Calculated properties

crystal  case  method  remark  In 1s binding energy shift in the initial-state approximation, relative to the In mean in the pristine film [eV]  change in the atom's initial-state In 1s binding energy on introducing the defect [eV]
low-density a-InGaZnO$_4$ model with ρ = 5.53 g·cm⁻³  In atom (bonded to 5 O and 1 H; to 6 O without the defect; 1.95 Å from the defect) at interstitial H (charge -1; as H on metal; nearest metals Zn at 1.8 Å, In at 1.9 Å, Ga at 2.6 Å, Zn at 2.7 Å and Ga at 3.4 Å)  r²SCAN  not checked against measurements; a learned potential made the glass; usually not the lowest form at this charge; without the cell's charged background, about 0.2 eV higher per unit of positive charge; with the core hole its sign may differ  -0.09  -0.14
amorphous indium-gallium oxide (3:1 In:Ga)  In atom (bonded to 5 O; 3.90 Å from the defect) at an O vacancy (charge +2; the missing O was bonded to 3 In; nearest metals In at 2.2 Å, In at 2.3 Å, In at 2.3 Å, In at 3.6 Å and In at 3.6 Å)  r²SCAN  not checked against measurements; a learned potential made the glass; without the cell's charged background, about 0.2 eV higher per unit of positive charge; with the core hole its sign may differ  0.11  0.08
amorphous indium gallium zinc oxide with an atomic ratio of In:Ga:Zn = 5:1:6  In atom (bonded to 6 O; 2.64 Å from the defect) at interstitial H (charge +1; as a hydroxyl; nearest metals In at 2.6 Å, In at 2.6 Å, In at 2.7 Å, In at 2.8 Å and Zn at 3.5 Å)  r²SCAN  not checked against measurements; a learned potential made the glass; includes a lasting rearrangement of the glass; without the cell's charged background, about 0.2 eV higher per unit of positive charge; with the core hole its sign may differ  -0.09  0.20
amorphous In-Ga-Zn oxide (In:Ga:Zn = 2:1:1)  In atom (bonded to 5 O and 1 H; to 6 O without the defect; 2.08 Å from the defect) at an O vacancy holding one H (charge +1; as H on metal; the missing O was bonded to 1 In, 1 Ga and 1 Zn; nearest metals Ga at 1.7 Å, Zn at 2.1 Å, In at 2.1 Å, In at 3.6 Å and In at 3.8 Å)  r²SCAN  not checked against measurements; a learned potential made the glass; without the cell's charged background, about 0.2 eV higher per unit of positive charge; with the core hole its sign may differ  0.21  0.72
amorphous indium gallium zinc oxide with an atomic ratio of In:Ga:Zn = 2:1:2  In atom (bonded to 6 O; 3.51 Å from the defect) at an O vacancy holding two H (charge 0; as two H on metals; the missing O was bonded to 1 In, 1 Ga and 2 Zn; nearest metals Zn at 2.0 Å, Zn at 2.0 Å, Ga at 2.5 Å, In at 2.8 Å and Zn at 3.1 Å)  r²SCAN  not checked against measurements; a learned potential made the glass; includes a lasting rearrangement of the glass; with the core hole its sign may differ  0.29  0.32
amorphous indium gallium zinc oxide with an atomic ratio of In:Ga:Zn = 3:2:1  In atom (bonded to 5 O; 2.91 Å from the defect) at interstitial H (charge -1; as a hydroxyl; nearest metals Ga at 2.4 Å, Zn at 2.6 Å, In at 2.7 Å, Ga at 2.8 Å and In at 2.9 Å)  r²SCAN  not checked against measurements; a learned potential made the glass; it may ionize in a larger cell; metals trap two of the electrons, and in HSE06 such forms are almost never as stable as charge +1; without the cell's charged background, about 0.2 eV higher per unit of positive charge; with the core hole its sign may differ  0.43  0.13
amorphous In2O3  In atom (neighbours O at 2.05, 2.13, 2.17 and 2.20 Å; H at 1.82 Å; nearest metal In at 3.24 Å; 1.82 Å from the defect) at interstitial H (charge -1; as H on metal; nearest metals In at 1.8 Å, In at 2.0 Å, In at 2.5 Å, In at 3.3 Å and In at 3.7 Å)  r²SCAN  not checked against measurements; a learned potential made the glass; usually not the lowest form at this charge; without the cell's charged background, about 0.2 eV higher per unit of positive charge; with the core hole its sign may differ  0.05  -0.05
amorphous indium-zinc oxide (2:1 In:Zn)  In atom (bonded to 6 O; 3.78 Å from the defect) at interstitial H (charge -1; as a hydroxyl; nearest metals Zn at 2.5 Å, Zn at 2.6 Å, In at 2.6 Å, In at 2.6 Å and In at 2.8 Å)  r²SCAN  not checked against measurements; a learned potential made the glass; it may ionize in a larger cell; metals trap two of the electrons, and in HSE06 such forms are almost never as stable as charge +1; includes a lasting rearrangement of the glass; without the cell's charged background, about 0.2 eV higher per unit of positive charge; with the core hole its sign may differ  0.07  0.06
amorphous In-Ga oxide (In:Ga = 1:1)  In atom (bonded to 6 O; 2.66 Å from the defect) at interstitial H (charge +1; as a hydroxyl; nearest metals In at 2.7 Å, In at 2.7 Å, Ga at 2.8 Å, In at 2.8 Å and In at 2.9 Å)  r²SCAN  not checked against measurements; a learned potential made the glass; includes a lasting rearrangement of the glass; without the cell's charged background, about 0.2 eV higher per unit of positive charge; with the core hole its sign may differ  -0.17  0.34
amorphous In-Ga-Zn oxide (In:Ga:Zn = 1:2:1)  In atom (bonded to 5 O; to 4 O without the defect; 3.95 Å from the defect) at an O vacancy (charge 0; the missing O was bonded to 2 Ga and 1 Zn; nearest metals Zn at 1.6 Å, Ga at 1.6 Å, Ga at 1.6 Å, Ga at 3.1 Å and Ga at 3.3 Å)  r²SCAN  not checked against measurements; a learned potential made the glass; with the core hole its sign may differ  0.24  -0.04
amorphous In-Ga-Zn oxide (In:Ga:Zn = 1:1:2)  In atom (bonded to 5 O; to 6 O without the defect; 3.80 Å from the defect) at interstitial H (charge -1; as a hydroxyl; nearest metals Ga at 2.5 Å, Zn at 2.8 Å, In at 2.9 Å, Ga at 3.0 Å and Zn at 3.3 Å)  r²SCAN  not checked against measurements; a learned potential made the glass; metals trap two of the electrons, and in HSE06 such forms are almost never as stable as charge +1; includes a lasting rearrangement of the glass; without the cell's charged background, about 0.2 eV higher per unit of positive charge; with the core hole its sign may differ  0.49  0.59
amorphous In-Ga-Zn oxide (In:Ga:Zn = 3:1:2)  In atom (neighbours O at 2.06, 2.09, 2.17 and 2.20 Å; H at 1.94 and 1.97 Å; nearest metal Zn at 3.02 Å; 1.92 Å from the defect) at an O vacancy holding two H (charge 0; as two H on metals; the missing O was bonded to 4 In; nearest metals In at 1.9 Å, In at 2.2 Å, In at 2.4 Å, In at 2.4 Å and Ga at 3.4 Å)  r²SCAN  not checked against measurements; a learned potential made the glass; with the core hole its sign may differ  0.11  0.31
amorphous indium gallium zinc oxide with an atomic ratio of In:Ga:Zn = 2:2:1  In atom (with a share of the trapped electrons; neighbours O at 2.11, 2.17 and 2.19 Å; nearest metal In at 2.91 Å; 3.69 Å from the defect) at interstitial H (charge -1; as a hydroxyl; nearest metals Zn at 2.5 Å, Ga at 2.5 Å, In at 2.8 Å, Zn at 2.8 Å and In at 3.0 Å)  r²SCAN  not checked against measurements; a learned potential made the glass; metals trap two of the electrons, and in HSE06 such forms are almost never as stable as charge +1; without the cell's charged background, about 0.2 eV higher per unit of positive charge; with the core hole its sign may differ  0.45  0.27
amorphous indium-zinc oxide (1:3 In:Zn)  In atom (bonded to 5 O; 3.75 Å from the defect) at an O vacancy (charge +2; the missing O was bonded to 1 In and 4 Zn; nearest metals Zn at 2.0 Å, Zn at 2.0 Å, In at 2.3 Å, Zn at 2.8 Å and Zn at 2.9 Å)  r²SCAN  not checked against measurements; a learned potential made the glass; without the cell's charged background, about 0.2 eV higher per unit of positive charge; with the core hole its sign may differ  0.32  -0.06
amorphous In-Ga-Zn oxide (In:Ga:Zn = 4:1:1)  In atom (bonded to 5 O; 3.78 Å from the defect) at an O vacancy holding one H (charge +1; as H on metal; the missing O was bonded to 3 In and 1 Ga; nearest metals In at 2.2 Å, In at 2.3 Å, Zn at 2.8 Å, In at 2.8 Å and Ga at 3.3 Å)  r²SCAN  not checked against measurements; a learned potential made the glass; without the cell's charged background, about 0.2 eV higher per unit of positive charge; with the core hole its sign may differ  0.12  0.01
amorphous indium gallium zinc oxide with an atomic ratio of In:Ga:Zn = 3:1:1  In atom (bonded to 6 O; 3.89 Å from the defect) at an O vacancy holding one H (charge -1; as H on metal; the missing O was bonded to 3 In and 1 Ga; nearest metals Ga at 1.4 Å, In at 2.0 Å, In at 2.5 Å, In at 3.6 Å and Ga at 3.9 Å)  r²SCAN  not checked against measurements; a learned potential made the glass; metals trap two of the electrons, and in HSE06 such forms are almost never as stable as charge +1; without the cell's charged background, about 0.2 eV higher per unit of positive charge; with the core hole its sign may differ  -0.04  -0.29
amorphous indium-zinc oxide (5:1 In:Zn)  In atom (with a share of the trapped electrons; neighbours O at 2.14, 2.16, 2.20 and 2.34 Å; nearest metal In at 3.08 Å; 3.84 Å from the defect) at interstitial H (charge -1; as a hydroxyl; nearest metals In at 2.7 Å, In at 2.8 Å, In at 2.8 Å, In at 2.8 Å and In at 2.9 Å)  r²SCAN  not checked against measurements; a learned potential made the glass; metals trap two of the electrons, and in HSE06 such forms are almost never as stable as charge +1; includes a lasting rearrangement of the glass; without the cell's charged background, about 0.2 eV higher per unit of positive charge; with the core hole its sign may differ  0.48  0.28